{"compound": "orthorhombic vanadium(II) oxide", "space_group": "Pmmn, no. 59", "method": "r2SCAN+U", "elastic shear modulus [GPa]": 105, "Young's modulus E [GPa]": 264}
{"compound": "tetragonal ZnLi2SiTe4", "space_group": "I-4, no. 82", "method": "r2SCAN+rVV10", "elastic shear modulus [GPa]": 14, "Young's modulus E [GPa]": 36}
{"compound": "tetragonal Os2LuSi2", "space_group": "I4/mmm, no. 139", "method": "r2SCAN meta-GGA", "elastic shear modulus [GPa]": 87, "Young's modulus E [GPa]": 226}
{"compound": "Sr3Al2Si2", "space_group": "Immm", "method": "r2SCAN meta-GGA", "elastic shear modulus [GPa]": 34, "Young's modulus E [GPa]": 82}
{"compound": "rhombohedral TiHfC2", "space_group": "R-3m, no. 166", "method": "r2SCAN meta-GGA", "elastic shear modulus [GPa]": 189, "Young's modulus E [GPa]": 453}
{"compound": "tetragonal ZnHg3Te4", "space_group": "I-42m, no. 121", "method": "r2SCAN+rVV10", "elastic shear modulus [GPa]": 16, "Young's modulus E [GPa]": 42}
{"compound": "tetragonal Fe3YBa2O8", "space_group": "P4/mmm, no. 123", "method": "r2SCAN+U", "elastic shear modulus [GPa]": 75, "Young's modulus E [GPa]": 192}
{"compound": "Ba3Ca2Si2N6", "space_group": "C2/c", "method": "r2SCAN meta-GGA", "elastic shear modulus [GPa]": 36, "Young's modulus E [GPa]": 93}
{"compound": "orthorhombic dicalcium cuprate", "space_group": "Immm, no. 71", "method": "r2SCAN+U", "elastic shear modulus [GPa]": 71, "Young's modulus E [GPa]": 179}
{"compound": "TiTaSe", "space_group": "P4/nmm", "method": "r2SCAN+rVV10", "elastic shear modulus [GPa]": 49, "Young's modulus E [GPa]": 119}
{"compound": "orthorhombic Hg2CuSe3", "space_group": "Imm2, no. 44", "method": "r2SCAN meta-GGA", "elastic shear modulus [GPa]": 14, "Young's modulus E [GPa]": 39}
{"compound": "orthorhombic Zn2Au4Y3", "space_group": "Imm2, no. 44", "method": "r2SCAN meta-GGA", "elastic shear modulus [GPa]": 21, "Young's modulus E [GPa]": 57}